Cs2Sr2SbP [P4mm]
functional: r2SCAN+rVV10
electrons per atom (filled shells, Cs 5p): 6.0
band centre from the valence band top (filled shells, Cs 5p): -9.41 eV
electrons per atom (filled shells, Sb 5s): 1.8
band centre from the valence band top (filled shells, Sb 5s): -7.35 eV
electrons per atom (filled shells, Sb 5p): 4.9
band centre from the valence band top (filled shells, Sb 5p): -0.49 eV

K2Pu2Cl7 [Cmmm]
functional: r2SCAN+U
electrons per atom (filled shells, K 3p): 5.9
band centre from the Fermi level (filled shells, K 3p): -15.39 eV
electrons per atom (filled shells, Pu 6d): 1.2
electrons per atom (filled shells, Pu 5f): 5.6
band centre from the Fermi level (filled shells, Pu 5f): -1.40 eV
electrons per atom (filled shells, Cl 3p): 5.5

CaHf2N3 [P63/mmc]
functional: r2SCAN
electrons per atom (filled shells, Hf 5d): 2.2
band centre from the Fermi level (filled shells, Hf 5d): -4.82 eV
electrons per atom (filled shells, N 2p): 4.3
band centre from the Fermi level (filled shells, N 2p): -4.68 eV

Rh3Pt12Zn [P4/mmm]
functional: r2SCAN
electrons per atom (filled shells, Rh 4d): 8.2
band centre from the Fermi level (filled shells, Rh 4d): -2.65 eV
electrons per atom (filled shells, Pt 5d): 8.9
band centre from the Fermi level (filled shells, Pt 5d): -3.57 eV
electrons per atom (filled shells, Zn 3d): 10
band centre from the Fermi level (filled shells, Zn 3d): -7.23 eV

C10H18O4Sn2 [P-1]
functional: r2SCAN+rVV10
electrons per atom (filled shells, C 2p): 3.0
band centre from the valence band top (filled shells, C 2p): -4.43 eV
electrons per atom (filled shells, O 2p): 4.7
band centre from the valence band top (filled shells, O 2p): -4.45 eV

La2Ir [Pnma]
functional: r2SCAN
electrons per atom (filled shells, La 5d): 2.0
band centre from the Fermi level (filled shells, La 5d): -2.19 eV
electrons per atom (filled shells, La 4f): 0.2
band centre from the Fermi level (filled shells, La 4f): -2.43 eV
electrons per atom (filled shells, Ir 5d): 8.0
band centre from the Fermi level (filled shells, Ir 5d): -2.89 eV

RbOsCl2F6 [Pmmn]
functional: r2SCAN+rVV10
electrons per atom (filled shells, F 2p): 5.5
band centre from the valence band top (filled shells, F 2p): -3.96 eV

AgTeOF3 [P42/n]
functional: r2SCAN
electrons per atom (filled shells, Ag 4d): 10
band centre from the valence band top (filled shells, Ag 4d): -0.99 eV
electrons per atom (filled shells, Te 5s): 1.5
band centre from the valence band top (filled shells, Te 5s): -8.87 eV
electrons per atom (filled shells, Te 5p): 1.7
band centre from the valence band top (filled shells, Te 5p): -5.34 eV

Li4Dy3YS8 [R-3m]
functional: r2SCAN
electrons per atom (filled shells, Dy 5d): 1.8
electrons per atom (filled shells, Y 4d): 1.8
electrons per atom (filled shells, S 3p): 4.9
band centre from the valence band top (filled shells, S 3p): -1.78 eV

Ba4Sr5Zn2 [P2/m]
functional: r2SCAN
electrons per atom (filled shells, Ba 5p): 6.0
band centre from the Fermi level (filled shells, Ba 5p): -14.38 eV
electrons per atom (filled shells, Zn 3d): 10
band centre from the Fermi level (filled shells, Zn 3d): -7.29 eV

NbPdTe2 [P2_1/c]
functional: r2SCAN+rVV10
electrons per atom (filled shells, Te 5p): 4.2
band centre from the Fermi level (filled shells, Te 5p): -3.38 eV

ScHf2Ni4Ge2Si2 [Immm]
functional: r2SCAN
electrons per atom (filled shells, Sc 3d): 2.0
band centre from the Fermi level (filled shells, Sc 3d): -2.23 eV
electrons per atom (filled shells, Hf 5d): 3.1
band centre from the Fermi level (filled shells, Hf 5d): -3.18 eV
electrons per atom (filled shells, Ni 3d): 8.9
band centre from the Fermi level (filled shells, Ni 3d): -2.44 eV

AgBi3O6 [P2_1/c]
functional: r2SCAN
electrons per atom (filled shells, Ag 4d): 9.8
band centre from the valence band top (filled shells, Ag 4d): -1.86 eV
electrons per atom (filled shells, Bi 6s): 1.5
band centre from the valence band top (filled shells, Bi 6s): -8.81 eV
electrons per atom (filled shells, Bi 6p): 1.3
band centre from the valence band top (filled shells, Bi 6p): -4.15 eV

neodymium(III) arsenate (NdAsO4) [P2_1/c]
functional: r2SCAN
electrons per atom (filled shells, O 2p): 4.9
band centre from the valence band top (filled shells, O 2p): -1.96 eV

Zr6GaBi [Pm-3]
functional: r2SCAN
electrons per atom (filled shells, Zr 4d): 3.1
band centre from the Fermi level (filled shells, Zr 4d): -1.49 eV
electrons per atom (filled shells, Ga 4s): 1.2
band centre from the Fermi level (filled shells, Ga 4s): -6.68 eV
electrons per atom (filled shells, Ga 4p): 2.6
band centre from the Fermi level (filled shells, Ga 4p): -2.17 eV

C22H18Cr2HgO10 [P-1]
functional: r2SCAN+rVV10
electrons per atom (filled shells, C 2p): 2.6
band centre from the valence band top (filled shells, C 2p): -5.32 eV
electrons per atom (filled shells, O 2p): 4.5
band centre from the valence band top (filled shells, O 2p): -5.26 eV